Computed values

Calculations on CsHoTe2 in R-3m (temperature: 300) with r2SCAN+rVV10 yield a lattice thermal conductivity in its best direction at 300 K by the Boltzmann equation in r2SCAN of 2.29 W/(m K), a mean lattice thermal conductivity with one isotope of each element at 300 K by the Boltzmann equation in r2SCAN of 2.18 W/(m K), a share of the heat-carrying phonons' scattering that is by four-phonon collisions at 300 K by the Boltzmann equation in r2SCAN of 10.0 %, a free path beyond which half of the heat is carried at 300 K by the Boltzmann equation in r2SCAN of 16.5 nm, a lattice thermal conductivity along a at 300 K by the Boltzmann equation in r2SCAN of 2.29 W/(m K) and a lattice thermal conductivity along b at 300 K by the Boltzmann equation in r2SCAN of 2.29 W/(m K).

Calculations on Sc7PS5 in Cmcm with LDA yield an energy of formation of -1.89 eV per atom.

With r2SCAN+U+rVV10, we obtain for molybdenum triiodide (MoI3) in P6_3/mcm a density of 5.27 g/cm³ and an energy above competing phases of 26 meV/atom.

With r²SCAN, we obtain for Mg2ZrSn in P4/nmm a density of 4.85 g/cm³, an energy above competing phases of 127 meV/atom, a cohesive energy of 3.30 eV/atom and a states at Fermi level of 0.57 per eV per atom.